{"compound": "beta-Ga2O3", "system": "Mg substituting for Ga adjacent to a native Ga interstitial, charge state +2, at two Ga sites coordinated by 4 O at 1.84–1.87 Å and 6 O at 1.94–2.07 Å, respectively", "method": "DFT (r2SCAN)", "remark": "such values missed their lab check, which had only other elements", "Ga 2p E_B(defective) − E_B(pristine) in the initial-state picture for an atom 1.1 Å from the defect centre [eV]": 1.48, "Ga 2p E_B(defective) − E_B(pristine) in the initial-state picture for an atom 2.0 Å from the defect centre [eV]": 1.22, "Ga 2p E_B(defective) − E_B(pristine) in the initial-state picture for an atom 4.2 Å from the defect centre [eV]": 1.21}
{"compound": "wurtzite GaN", "system": "Sn substituting for Ga adjacent to an interstitial H atom, in the q = 0 charge state", "method": "DFT (r2SCAN)", "remark": "such values missed their lab check, which had only other elements", "initial-state contribution to the Ga 2p XPS binding-energy shift from the pristine crystal, averaged over 2 atoms 2.4 Å from the defect centre [eV]": -0.11, "initial-state contribution to the Ga 2p XPS binding-energy shift from the pristine crystal, averaged over 2 atoms 2.8 Å from the defect centre [eV]": 0.11, "initial-state contribution to the Ga 2p XPS binding-energy shift from the pristine crystal, averaged over 2 atoms 3.4 Å from the defect centre [eV]": -0.01, "Ga 2p E_B(defective) − E_B(pristine) in the initial-state picture for an atom 3.5 Å from the defect centre [eV]": 0.00, "initial-state contribution to the Ga 2p XPS binding-energy shift from the pristine crystal, averaged over 3 atoms 4.1 Å from the defect centre [eV]": 0.12}
{"compound": "zinc-blende GaAs", "system": "S substituting for As, in the q = +1 charge state", "method": "DFT (r2SCAN)", "remark": "such values missed their lab check, which had only other elements; one k-point can split like atoms by about 0.3 eV", "initial-state contribution to the Ga 2p XPS binding-energy shift from the pristine crystal, averaged over 4 atoms 2.5 Å from the defect centre [eV]": 0.72}
{"compound": "ZnGaInO4", "space_group": "P2/m", "system": "Ga antisite on the Zn site adjacent to N substituting for O, 0 charge state, on the oxygen site having 2 bonds to gallium of 1.89–1.90 Å and 2 to zinc of 1.99–2.34 Å, gallium and zinc arranged in rows", "method": "DFT (r2SCAN)", "remark": "such values missed their lab check, which had only other elements", "Ga 2p E_B(defective) − E_B(pristine) in the initial-state picture for an atom 1.0 Å from the defect centre [eV]": -0.19, "initial-state contribution to the Ga 2p XPS binding-energy shift from the pristine crystal, averaged over 2 atoms 2.4 Å from the defect centre [eV]": -0.12, "Zn 2p E_B(defective) − E_B(pristine) in the initial-state picture for an atom 2.4 Å from the defect centre [eV]": -0.03, "Zn 2p E_B(defective) − E_B(pristine) in the initial-state picture for an atom 4.1 Å from the defect centre [eV]": 0.11}
{"compound": "cubic GaP", "system": "native P interstitial, in the q = -1 charge state", "method": "DFT (r2SCAN)", "remark": "such values missed their lab check, which had only other elements", "initial-state contribution to the Ga 2p XPS binding-energy shift from the pristine crystal, averaged over 2 atoms 4.4 Å from the defect centre [eV]": -0.17, "initial-state contribution to the Ga 2p XPS binding-energy shift from the pristine crystal, averaged over 2 atoms 4.5 Å from the defect centre [eV]": -0.21, "initial-state contribution to the Ga 2p XPS binding-energy shift from the pristine crystal, averaged over 2 atoms 5.9 Å from the defect centre [eV]": -0.47}
{"compound": "CuAu-I ordered GaInAs2", "space_group": "P-4m2", "system": "In vacancy adjacent to an interstitial H atom, q = -2, mostly random alloy modeled by alternating In/Ga (001) layers", "method": "DFT (r2SCAN)", "remark": "such values missed their lab check, which had only other elements; one k-point can split like atoms by about 0.3 eV", "initial-state contribution to the Ga 2p XPS binding-energy shift from the pristine crystal, averaged over 2 atoms 3.7 Å from the defect centre [eV]": -0.34, "In 3d E_B(defective) − E_B(pristine) in the initial-state picture for an atom 3.7 Å from the defect centre [eV]": -0.28, "initial-state contribution to the Ga 2p XPS binding-energy shift from the pristine crystal, averaged over 2 atoms 4.0 Å from the defect centre [eV]": -0.55, "initial-state contribution to the In 3d XPS binding-energy shift from the pristine crystal, averaged over 2 atoms 4.0 Å from the defect centre [eV]": -0.49, "initial-state contribution to the Ga 2p XPS binding-energy shift from the pristine crystal, averaged over 2 atoms 4.2 Å from the defect centre [eV]": -0.56, "In 3d E_B(defective) − E_B(pristine) in the initial-state picture for an atom 4.4 Å from the defect centre [eV]": -0.50}